Ti₂AlO (R-3m) | r²SCAN | calculated bandgap energy 0.00 eV
LaRuSi (P4/nmm) | phonons alone in r2SCAN, at 300 K | electron MFP at room temperature from r²SCAN 3.1 nm
Eu₂SnF₆ (I4/mmm) | r2SCAN+rVV10 (remark: the magnetic order is undecided) | net magnetization 1.55 μB per atom
CrB-type CaSi (Cmcm) | r2SCAN+rVV10 | net magnetization 0.00 μB per atom
SrNi₂Ge (P6₃/mmc) | r2SCAN+rVV10 | calculated bandgap energy 0.00 eV
Sr₂Mg (I4/mmm) | linear response in PBEsol | EPC constant λ 0.20
MoAsTe (R-3m), NM calculation | r2SCAN+D4 | ΔH_f -0.27 eV atom⁻¹
HfTeCl2 (Immm) | GGA-PBE | net magnetization 0.00 μB per atom
CaTaN₂ (R-3m) | r²SCAN | V/N 12.0 Å^3/atom
Sn₂SeS (Pmc2₁) | a calculation of effective masses (r2SCAN on HSE06's structure, without spin-orbit coupling) | magnitude of the exchange splitting of the valence band edge 0.00 eV | larger of the average electron and hole effective masses in r2SCAN 0.48 m₀
SrMg₂N₂ (P-3m1) | DD-r2SCANH with spin-orbit coupling | calculated bandgap energy 3.60 eV
khatyrkite (CuAl₂) | r2SCAN+rVV10 | largest principal plasma frequency 8.96 eV | plasma frequency anisotropy (ω_p,max − ω_p,min) 0.60 eV
LiMg₃S₃Cl (P4/mmm) | LDA | TD-DFT optical penetration depth δ_p at λ = 30.4 nm 600.7 nm | TD-DFT optical penetration depth δ_p at λ = 58.4 nm 21.0 nm | reflectivity at 30.4 nm (TDDFT) 0.15 % | reflectivity at 58.4 nm (TDDFT) 6.9 % | absorption length ratio L_abs(30.4 nm)/L_abs(58.4 nm) 28.5
NaMo₃S₃ (Imma) | r2SCAN+rVV10 | ΔH_f -0.82 eV atom⁻¹
NaSbF6 (Fm-3m) | HSE | calculated bandgap energy 7.74 eV
Sr₂Zn₅Si₃ (P4mm) | r²SCAN | net magnetization 0.00 μB per atom
Li₄Cu₂S₃ (Fmmm) | r2SCAN+D4 | ΔH_f -1.04 eV atom⁻¹
KGaGe (P4/nmm) | r²SCAN | net magnetization 0.00 μB per atom
CsNaCdO₂ (I-4m2) | r²SCAN | highest hole effective mass in any crystal direction 5.20 m₀ | density of states effective mass of holes m_dh 9.23 m₀ | energy separation to the next band at the valence band maximum 0.33 eV | smallest energy separation to the next band among states near the valence band maximum 0.10 eV
LiMoO₃ (Im-3) | r²SCAN | density ρ 4.84 g/cm3 | E_coh 5.33 eV atom⁻¹ | total density of states (TDOS) at E_F 0.247 per eV per atom
ZrCoSn (P-62m) | r2SCAN+rVV10 | spin polarization P of the electric current (P < 0 for minority spin) 0.0 % | root-mean-square Fermi speed ⟨v_F²⟩^(1/2) 3.17 10⁵ m/s | min. plasma freq. over all directions 0.87 eV | ρλ 50.8 10⁻¹⁶ Ω m² | resistivity × electron MFP, best axis 20.3 10⁻¹⁶ Ω m² | product of bulk resistivity and mean free path along the least favourable axis 202.7 10⁻¹⁶ Ω m²
Bi₂Sb₂Te₂S (R-3m) | HSE06 with spin-orbit coupling | E_inv (HSE06, negative for inverted bands) -1.30 eV
GeTeSe (I2₁2₁2₁) | HSE | calculated bandgap energy 1.27 eV
Tm₃ScTe₆ (Fdd2) | r²SCAN (remark: without LO-TO splitting) | highest phonon wavenumber at q = 0 (without LO–TO splitting) 208 cm-1